Simulation summary

According to r2SCAN with HSE06 band edges, substitutional lithium on the tin site in rutile stannic oxide (remark: a further charge may be stable) has a highest stable charge of 0.00 e and a lowest stable charge of -3 e. At the r2SCAN level, the Ga vacancy in monoclinic gallium(III) oxide (charge state q = -3, on a Ga lattice site with tetrahedral coordination) (remark: a lower structure may have been missed; this charge state may not be the stable one) shows a distance from the vacant site to O (the 2 nearest O) of 1.93 Å, a distance from the vacant site to O (the 3rd nearest O) of 1.99 Å and a distance from the vacant site to O (the 4th nearest O) of 2.03 Å. At the r2SCAN+rVV10 level, thiophene adsorbed on hydroxylated anatase TiO2(001), with 4.7 terminal OH per nm² (intact molecule, surface coverage 0.78 nm^-2) (remark: the real surface's reconstruction is left out) shows a deformation energy of the surface of 0.03 eV, a deformation energy of the adsorbate of 0.00 eV, an interaction energy of the deformed adsorbate and surface of -0.59 eV and a nonlocal dispersion term of the adsorption energy of -0.28 eV. At the PBEsol level, the band of the O-H stretch of weakly hydrogen-bonded OH bonded to Si (the higher in wavenumber of 2 such; one mode per cell) at the reacting site before the step Hf-O-H* + ZrCl4 → Hf-O-ZrCl3* + HCl (earlier: HfCl4 binds at O-H and loses Cl as HCl, then H2O replaces the grafted group's Cl with OH, releasing HCl (three times)) on α-cristobalite SiO2(101) with 4.9 single silanols per nm² (1.6 nm² cell) (remark: not checked against measurements; rough, from few k-points) shows an infrared intensity (per cell, summed over both in-plane directions) of 330 km/mol. According to r2SCAN, an O atom (bonded to 1 Ga and 2 Zn; 3.19 Å from the defect) at interstitial H (charge +1; as a hydroxyl; nearest metals Zn at 2.4 Å, Zn at 2.4 Å, Zn at 2.5 Å, Ga at 2.6 Å and Ga at 2.7 Å) in amorphous Ga-Zn oxide (Ga:Zn = 1:1) (remark: not checked against measurements; a learned potential made the glass; includes a lasting rearrangement of the glass; without the cell's charged background, about 0.2 eV higher per unit of positive charge; with the core hole its sign may differ) has an initial-state O 1s binding-energy shift (relative to its element's mean in the defect-free film) of -0.44 eV and an initial-state O 1s binding-energy shift (relative to the same atom without the defect) of -0.03 eV. At the ωB97M-V/SMD//B3LYP-D4 with no outer waters level, aqueous [SnF3(OH)(H2O)2] (octahedral, singlet) shows a HOMO energy of -11.408 eV, a LUMO energy (may be a diffuse state) of 0.045 eV, a continuum solvation energy of -193.8 kJ/mol and a dipole moment of 15.12 D. At the a mean-field microkinetic model on rev-vdW-DF2 (worse than guessing on published processes) level, thermal atomic layer deposition of rhodium on the Rh(111) surface from [Rh(acac)(cod)] with consecutive HI and H<sub>2</sub> exposures (doses: 10 Pa for 2 s then 100 Pa for 10 s then 100 Pa for 10 s, with 5 s purges, acac: acetylacetonate, cod: 1,5-cyclooctadiene) (remark: this model missed its lab check; the model has no sink for the precursor's carbon, so any that stays limits growth; the precursor may go on decomposing, so the real window may end far lower; the film may be impure; by-products leave only because the model's crowding weakens their binding) shows a lowest temperature of the ALD window (scanned from 50 to 400 °C) of 375 °C. At the ωB97M-V//PBE0-D3(BJ) in PySCF level, the gas-phase reaction TeMeBr → TeMe + Br (remark: spin-orbit coupling is treated only roughly) shows a bond dissociation enthalpy at 298 K of 201.6 kJ/mol. At the harmonic transition-state theory on RPBE//rev-vdW-DF2 level, the surface reaction H<sub>2</sub>O_ads → OH_ads + H_ads on Al<sub>3</sub>Sc(111), Al/Sc termination shows a log10 of the forward rate constant in s⁻¹ (200 °C) of 5.7, a log10 of the forward rate constant in s⁻¹ (300 °C) of 6.8, a log10 of the forward rate constant in s⁻¹ (400 °C) of 7.6, a log10 of the backward rate constant in s⁻¹ (300 °C, per site at unit coverages) of -0.5 and a log10 of the reaction probability per collision from the gas (300 °C) of -4.6. At the HISS level, a defect pair of substitutional fluorine on the oxygen site and an oxygen-site vacancy in monoclinic hafnia (on O bonded to 4 Hf at 2.20 Å on average and O bonded to 3 Hf at 2.08 Å on average, magnetization 1 μB per cell at charge +2 and 0 μB per cell at charge +1, not the lowest-energy form at charge +2) (remark: the pair isn't bound at some charges) shows a mass-weighted displacement ΔQ between the charge states (+2/+1) of 2.92 amu^½ Å and a largest displacement of an atom between the charge states (+2/+1) of 0.10 Å. At the LAK on r2SCAN geometries level, an O atom (neighbours Zn at 1.98 Å (which has 4 O), In at 2.12 Å (6 O), In at 2.14 Å (3 O); 3.44 Å from the defect) at an O vacancy holding one H (charge 0; as H on metal; the missing O was bonded to 2 In and 1 Ga; nearest metals Ga at 1.6 Å, In at 1.8 Å, In at 3.2 Å, Ga at 3.2 Å and Zn at 3.5 Å) in amorphous In-Ga-Zn oxide (In:Ga:Zn = 2:1:2) (remark: not checked against measurements; a learned potential made the glass; this form is never the stable one in HSE06) shows an isotropic ¹⁷O hyperfine coupling of -39.3 MHz, a principal ¹⁷O hyperfine value (smallest in size) of -25.3 MHz, a principal ¹⁷O hyperfine value (middle in size) of -25.7 MHz and a principal ¹⁷O hyperfine value (largest in size) of -66.7 MHz. At the PBEsol level, La,Ti-codoped polar orthorhombic (Pca2_1) HfO<sub>2</sub> with La on 12.5% and Ti on 6.25% of the cation sites and compensating vacancies on 3.12% of the O sites (no applied stress, one SQS realization with cell contents Hf<sub>26</sub>La<sub>4</sub>Ti<sub>2</sub>O<sub>62</sub>) (remark: the polar phase is strongly distorted) shows a mean static permittivity (at fixed strain) of 27.4, a static permittivity along the long axis a (at fixed strain) of 22.9, a static permittivity along b (at fixed strain) of 28.5 and a static permittivity along the polar axis c (at fixed strain) of 30.9. At the ωB97M-V//ωB97X-D3(BJ) level, the gas-phase bond fission of InOI yielding InI + O (remark: not checked against measurements) shows a bond dissociation energy at 0 K of 2.23 eV. At the PBEsol on rescaled r2SCAN geometries level, gold (Au) in Fm-3m (remark: not checked against measurements) shows a bulk ballistic conductance per area at 300 K (along [111]) of 0.856 ×10¹⁵ S/m². According to scalar-relativistic r2SCAN, an isolated pair of neutral B and Mg atoms (lowest electronic state found) has a highest occupied orbital energy (2.2 Å apart) of -4.36 eV. At the HSE06 + Boltzmann transport with a constant mean free path level, half-Heusler MgCuSn (r2SCAN-relaxed structure) (remark: the same calculation in r2SCAN missed its lab check) shows an ordinary weak-field Hall coefficient at 295 K (negative if electron-like) of 1.91 ×10⁻¹⁰ m³/C.